In6WO12 [R-3], temperature: 300 / HSE06 / κL along the highest-κL direction (BTE, HSE06, 300 K) 3.46 W m⁻¹ K⁻¹ / HSE06-BTE average κ_lat at 300 K with no isotope scattering 3.07 W m⁻¹ K⁻¹ / proportion of heat-carrying phonon scattering due to 4-phonon interactions at 300 K (Peierls-Boltzmann equation, HSE06 hybrid functional) 6.7 % / mean free path above which phonons carry half of the heat at 300 K (Boltzmann transport, HSE06) 29.5 nm / 300 K lattice thermal conductivity (LTC) along a from the Peierls–Boltzmann equation using HSE06 2.88 W m⁻¹ K⁻¹ / bb component of the lattice thermal conductivity tensor at 300 K (BTE with HSE06 force constants) 2.88 W m⁻¹ K⁻¹
Hf2AlSi2 [Immm, no. 71] / the bands' velocities (r2SCAN, with PBEsol's spin-orbit correction) / r²SCAN intraband plasma frequency with spin-orbit coupling correction, if any 4.21 eV